DFT results

Crystal, Space group, Case, Method, Remark, Result
InPb4Te5 (indium lead telluride), "I4/mmm, #139", -3% uniaxial strain along [100], vdW-DF-cx, "doubtful: the k-mesh, or the interpolation on it, may be too coarse", density of states within about 0.2 eV of the Fermi energy 0.167 states/eV per atom
intermetallic Mn2Fe2Co, "Cm, #8", +3.6% biaxial strain in the (001) plane, DFT (PBEsol), doubtful, density of states within about 0.2 eV of the Fermi energy 1.464 states/eV per atom; spin polarisation near the Fermi level -9.44 %; maximum spin magnetic moment on a single atom 1.495 μB; E_strain 31.27 meV atom⁻¹; avg. in-plane stress (+ = tension) 12.38 GPa
TiNbRu4IrAl3, "Amm2, #38", -2.25% biaxial strain in the (100) plane, vdW-DF-cx, doubtful, density of states within about 0.2 eV of the Fermi energy 0.394 states/eV per atom
InBSb2, "P-4m2, #115", "+3% uniaxial strain along [001], other dimensions held", DFT (r2SCAN), doubtful, density of states within about 0.2 eV of the Fermi energy 0.096 states/eV per atom